DFT results

| Compound | Symmetry | System | Theory | E(ε) − E(0) [meV per atom] | Tension-positive uniaxial stress [GPa] |
|---|---|---|---|---|---|
| Sc2InGaO6 | No. 146 | uniaxial strain ε = +0.75% along [11-20] | r²SCAN | 0.425 | 1.686 |
| B20 CoSi | No. 198 | uniaxial strain ε = -1% along [111] | OFR2 | 1.213 | -3.405 |